First-principles data

Crystal; Symmetry; Theory; Remark; Maximum zone-center phonon frequency (no LO-TO splitting) [cm-1]
Ca2 In2 S5; P-3m1, trigonal; rVV10; without LO-TO splitting; 392